Computed values

[r2SCAN ΔSCF on HSE06 geometries] amorphous Al2O3 on amorphous SiO2, O atom (bonded to 1 Si at 1.69 Å and 2 Al at 1.76 to 1.91 Å; 2.5 Å from the defect's centre; 1.0 Å into the amorphous Al2O3 from the interface) at an O vacancy with added H (charge +1; 0.3 Å into the amorphous Al2O3 from the interface) in a stack (remark: atoms' shifts narrowly missed their lab check; one small model of the interface; includes a wider rearrangement of the stack): change in the same atom's O 1s binding energy on introducing the defect = 1.12 eV
[r2SCAN+rVV10] Ag_3 on α-cristobalite SiO2(101) with 4.9 F/nm², non-reacted adsorption configuration (remark: this method missed its lab check): energy of the heaped or upright form less the flat-lying form = 0.03 eV
[DFT-r2SCAN] wurtzite-structure AlN with 25% of its cation sites occupied by Sc, -3% biaxially strained (0001) film, disorder represented by a single Al36Sc12N48 SQS, concerted polarization flip through the flat-layered hexagonal structure (remark: not checked against measurements): energy barrier for polarization reversal = 534.4 meV per formula unit, total energy change on polarization reversal with the dopant configuration frozen = 4.1 meV per formula unit
[r2SCAN + Kubo-Greenwood on PBEsol geometries] amorphous phase of Ru2Al3, generated by the melt-quench method, ionic motion neglected (remark: this method missed its lab check on glasses; the true value may be far higher, owing to localization; a learned potential made the glass): residual resistivity ρ0 = 354 μΩ cm
[ωB97M-V/SMD//B3LYP-D4 with no outer waters] [B(HO2)2(OH)2]⁻ in aqueous solution, tetrahedral, singlet, ligand bound by 2 O, protonated at O ×2; ligand, in any protonation state: peroxide: B IAO atomic charge = 0.89 e, IAO ligand charge q(HO2), mean per ligand = -0.52 e, average OH ligand charge (IAO) = -0.43 e, intrinsic atomic orbital (IAO) charge of the most positive hydrogen = 0.414 e
[r2SCAN+rVV10] SrRuO3/t-BaTiO3 (P4mm)/SrRuO3 (001) junction with RuO2-terminated electrodes at zero bias (short circuit), tFE = 17 cation layers, BaO-terminated, film strain εxx = εyy = -2%, cubic perovskite SrRuO3 strained to the FE lattice, sharp interfaces, single domain (remark: not checked against measurements; carriers spilled into the film in r2SCAN+rVV10, so barriers and fields reflect a pinned band edge, not the interface): OOP polarization at E = 0 for the atomic configuration at the center of the film = 35.1 μC/cm2
[PBEsol ΔSCF on r2SCAN+rVV10 geometries] amorphous Si3N4 with NH2 and NH surface densities of 4.3 and 4.3 nm⁻², respectively, C atom (bonded to 3 H and C; one of 3 alike) of intact adsorbed GaEt3, surface concentration Γ = 0.86 nm⁻² (remark: not checked against measurements; one small patch, and a learned potential made the glass; the surface is metastable, as it has a lower form): shift in carbon 1s binding energy from that of carbon bonded to 3 H and one C in gaseous triethylgallium (TEG) = -1.69 eV
[r2SCAN+rVV10] OH/H-terminated Ge(100)-(2×1) (one of each per dimer, all OH on the same side of the dimer row), band of the rock of CH3 bonded to Si (mixed with the antisymmetric Si-C stretch of CH3 bonded to Si; the 2nd highest in wavenumber of 3 such; 2 modes per cell) at the reacting site after the step O-H* + SiMe3(NMe2) → O-SiMe3* + HNMe2, simulation cell of 1.3 nm² (remark: the product may have lower forms): contribution of the assigned motion to the band = 62 %
[optB88-vdW//rev-vdW-DF2] WF3(ads) on Si-terminated WSi2(112), tetragonal phase (remark: the same calculation in rev-vdW-DF2 missed its lab check on binding energies; some starts fell apart, so it may be short-lived): harmonic Gibbs free energy of adsorption at 10 Pa and 200 °C = -2.46 eV, harmonic Gibbs free energy of adsorption at 10 Pa and 300 °C = -2.16 eV, harmonic Gibbs free energy of adsorption at 10 Pa and 400 °C = -1.88 eV
[PBE0-D3(BJ)//ωB97X-D3(BJ)] homogeneous gas-phase silylation step GaF3 + SiH4 → Ga(SiH3)F2 + HF (remark: not checked against measurements): enthalpy of activation at 298 K (singlet pathway, from separated reactants) = 92.2 kJ mol⁻¹
[a collision-limit estimate on r2SCAN-D4//PBE0-D3(BJ)] gas-phase reaction Co(OAc)3 → Co(OAc)2 + OAc (remark: not checked against measurements; the functionals disagree widely): log₁₀ of the upper-bound high-pressure-limit rate coefficient in s⁻¹ at 200 °C = -7.0, log₁₀ of the upper-bound high-pressure-limit rate coefficient in s⁻¹ at 300 °C = -2.0, log₁₀ of the upper-bound high-pressure-limit rate coefficient in s⁻¹ at 400 °C = 1.5
[ωB97M-V//ωB97X-D3(BJ)] gaseous Mn(MeCp), name: (methylcyclopentadienyl)manganese (remark: not checked against measurements): EA_v = 0.61 eV, adiabatic electron affinity (EA_a) = 0.76 eV, negative-ion vertical detachment energy = 1.39 eV
[r2SCAN+rVV10//rev-vdW-DF2] the reaction MoF* + H* → Mo* + HF* on Si-terminated hexagonal MoSi2(10-11) (remark: the same calculation in rev-vdW-DF2 missed its lab check; the saddle is only one stage's, and another may be higher; DFT didn't follow the whole path): ΔE‡ from the separately adsorbed reactants = 2.51 eV
[DFT-r2SCAN] O at an interstitial site in amorphous In-Ga-Zn oxide (In:Ga:Zn = 10:1:1 at. ratio), charge -2, as an oxide ion, with O bonded to Ga at 1.98 Å, In at 2.09 Å, In at 2.19 Å, In at 2.54 Å (remark: a learned potential made the glass): ω_max of the defect (harmonic, host fixed) = 564 cm-1, net atomic charge of that O from Bader analysis = -1.31 e
[DFT-HSE06] iron interstitial embedded in the layer of an unsupported 2H-MoS2 monolayer (remark: the same atoms are lower as another defect; such sites, shapes and spins missed their lab check): overall spin moment when the charge is +2 = 2 Bohr magnetons, nearest-neighbor distance of the Fe atom (to Mo) in the +2 charge state = 2.23 angstrom, QB(Fe) at q = +2 = 0.60 e, overall spin moment when the charge is +1 = 3 Bohr magnetons, nearest-neighbor distance of the Fe atom (to Mo) in the +1 charge state = 2.21 angstrom, QB(Fe) at q = +1 = 0.60 e
[rev-vdW-DF2] the reaction Al(iPr-amd)(C2H5)2* → Al(iPr-amd)(C2H5)* + C2H5* on Al/Co-terminated CoAl(110), iPr-amd: N,N'-diisopropylacetamidinate (remark: the saddle has no imaginary mode on a rigid slab): stretched Al-C bond length in the TS geometry (bond breaking) = 2.33 angstrom, net atomic Bader charges summed over the adsorbate in the transition state = -0.12 e, ZPE difference between transition state and initial state = 0.05 eV
[B2GP-PLYP-D3(BJ)//ωB97X-D3(BJ)] gas-phase dissociative electron attachment e⁻ + GaCl3(OMe2) → GaCl2(OMe2) + Cl⁻ (remark: not checked against measurements): thermochemical reaction threshold ΔE(0 K) = 0.93 eV
[HISS] Sn on Ga's site with added H near the interface of amorphous Al2O3 on amorphous InGaZnO4, 0.6 Å into the amorphous InGaZnO4 from interface 1 (remark: one site in one model; includes a wider rearrangement of the stack; not checked against measurements): detachment energy of hydrogen as a free atom, with the charge state staying at +1 = 1.58 eV, binding energy Eb referenced to an isolated H atom, positive for a bound state, for the Fermi level at the conduction band minimum of amorphous InGaZnO4 = 2.97 eV
[rev-vdW-DF2] bare Ru(0001) surface, ordered monolayer of the thiol C12H10S (R-SH → RS* + ½ H2, R = biphenyl-4-yl), molecules packed at 3.97 per nm², 2 to a cell (remark: not checked against measurements): energy of reaction per attached molecule starting from the unfunctionalised substrate and the gas (negative if downhill) = -2.83 eV, SAM formation energy per area vs the unfunctionalized surface and gas-phase precursor (favorable when negative) = -11.2 eV/nm², work function Φ of the uncoated substrate = 5.34 eV
[DFT-PBEsol] wurtzite-structure Al0.67Sc0.33N with 16.7% of its cation sites occupied by B, (0001) film, -2% epitaxial strain, one Al24Sc16B8N48 SQS supercell (remark: the same calculation in r2SCAN+rVV10 missed its lab check): ε∞ perpendicular to c = 5.81, ε∞ parallel to c = 5.92
[ωB97M-V without VV10//ωB97X-D3(BJ)] gaseous CuCl(py), name: chloro(pyridine)copper: molecular dipole moment = 10.73 D
[DFT-r2SCAN] amorphous In-Ga-Zn-O (In:Ga:Zn = 4:2:3), In atom (bonded to 4 O; 3.37 Å from the defect) at an O vacancy (charge 0; the missing O was bonded to 2 In and 2 Zn; nearest metals In at 1.7 Å, In at 2.2 Å, Zn at 2.2 Å, Zn at 2.6 Å and In at 3.4 Å) (remark: not checked against measurements; a learned potential made the glass; with the core hole its sign may differ): In 1s BE shift (initial state only) vs. mean In BE of the defect-free film = -0.25 eV, initial-state In 1s core-level binding energy shift relative to the same atom in the defect-free structure = 0.03 eV
[DFT-PBEsol] half-Heusler BiNiMg (remark: not checked against measurements): ballistic conductance per unit area across the (001) plane = 0.663 ×10¹⁵ S/m², ballistic conductance per unit area across the (110) plane = 0.653 ×10¹⁵ S/m², ballistic conductance per unit area across the (111) plane = 0.678 ×10¹⁵ S/m², ⟨G/A⟩ in the ballistic limit, averaged over all plane normals = 0.665 ×10¹⁵ S/m²
[r2SCAN + one-dimensional multiphonon theory with HSE06 coupling] ferroelectric orthorhombic HfO2, Ti substitutional on Hf (TiHf), total magnetic moment 1 μB for q = +1 and 0 μB for q = 0 (remark: the same atoms are lower as another defect; one charge would lose its carrier to a band; from an extrapolated curve; near or past the s-wave limit, so it only shows fast capture; such values missed their lab check badly, and real capture can be far faster): direct multiphonon hole capture cross-section at room temperature, charge state 0 = 3.4e-19 cm²
[r2SCAN+rVV10] shorted metal-ferroelectric-metal structure of Pca2_1 HfO2(001) with N-terminated VN(111) as top and bottom electrodes, film of 8 cation layers, rocksalt VN strained to the film lattice, monodomain with sharp interfaces, P relative to cubic fluorite, layers numbered from one interface to the other in the direction of P (remark: not checked against measurements; an electrode reconstructed): mean cation Bader charge q_Bader in cation plane 7 = 2.66 e, mean cation Bader charge q_Bader in cation plane 8 = 2.58 e
[r2SCAN+rVV10] Si0.5Ge0.5(100), with OH on each dimer's Si and H on its Ge, on alternate sides of the row, after replacing 2.4 OH per nm² by Cl, reaction OH(surface) + HCl(g) → Cl(surface) + H2O(g), cell area 1.23 nm² (remark: this method missed its lab check on metals; one random arrangement of the alloy): mean energy change of the reaction on going from zero to this coverage = -0.23 eV, interval-averaged reaction energy (coverage from 1.6/nm² to the current coverage) = -0.21 eV
[DFT-r2SCAN] TiN (Fm-3m, #225), stretched along [111] with all other stress components relaxed to a constant 2 GPa hydrostatic tension, stress and strain in excess of their hydrostatic values (remark: past the first instability in r2SCAN): true stress at 45% elongation = 108.7 GPa, true stress at 47.5% elongation = 107.0 GPa
[harmonic transition-state theory on rev-vdW-DF2] elementary step CCHCHCCHC(C)O* + * → CCHCHCCHCO* + C* on Rh(211) (remark: this method missed its lab check on barriers): log10 of the forward rate coefficient in s⁻¹ at 200 °C = 7.3, log10 of the forward rate coefficient in s⁻¹ at 300 °C = 8.4, log10 of the forward rate coefficient in s⁻¹ at 400 °C = 9.2, log₁₀(k_−1/s⁻¹), reverse step, per site with θ = 1 for each reacting adsorbate, T = 300 °C = 0.7
[DFT-r2SCAN] C2/m β-Ga2O3 with 1.67% F substitution on the O sublattice (9.5×10²⁰ dopants/cm³), periodic array of neutral dopants, site beside 3 Ga (1 of them tetrahedral), at the undoped r2SCAN lattice, a competing form, moved to the site beside 4 Ga, site symmetry m (remark: not checked against measurements): energy relative to the preferred form with site symmetry m = 0.20 eV, average F nearest-neighbor distance = 2.187 angstrom, shortest distance from F to an atom in its first coordination shell = 1.943 angstrom, d_max(F–NN) = 2.305 angstrom, distance of F from the ideal lattice position = 0.16 angstrom
[HSE06 on r2SCAN geometries] amorphous In-Ga-Zn-O (In:Ga:Zn = 1:1:4), In atom (bonded to 6 O; to 5 O without the defect; 2.64 Å from the defect) at interstitial H (charge -1; as a hydroxyl; nearest metals Zn at 2.3 Å, In at 2.6 Å, Ga at 2.7 Å, In at 2.8 Å and Ga at 2.8 Å) (remark: such values missed their lab check, which had only other elements; a learned potential made the glass; it may ionize in a larger cell; metals trap two of the electrons, and in HSE06 such forms are almost never as stable as charge +1): C_Q(¹¹⁵In) = 233 MHz
[r2SCAN+rVV10] Ru(acac)3 adsorbed on Mo(110), with half a layer of O in threefold hollows (2×1), non-dissociative adsorption, θ = 0.55 nm⁻² (remark: partly dissociated, with a bond stretched by over 18%): energy cost of deforming the surface to its adsorbed geometry = 0.30 eV, E(adsorbate in adsorbed geometry) − E(relaxed free adsorbate) = 2.88 eV, adsorbate-slab interaction energy, excluding deformation energies = -5.22 eV, ΔEc,nl on adsorption (nonlocal dispersion term) = -1.48 eV
[r2SCAN molecular dynamics] clean W(100) surface, one impact of a neutral 8 eV He atom, projectile launched perpendicular to the surface, aimed to miss top-layer tungsten by 0.46 Å and tungsten 1.5 Å deep by 1.80 Å, 0 K substrate, depths taken from the highest host atom, negative above it (remark: one trajectory, not a mean): projectile–nearest-atom separation at 20.2 fs = 2.15 angstrom, projectile–nearest-atom separation at 23.7 fs = 2.82 angstrom, projectile–nearest-atom separation at 27.2 fs = 3.26 angstrom, projectile–nearest-atom separation at 30.6 fs = 3.71 angstrom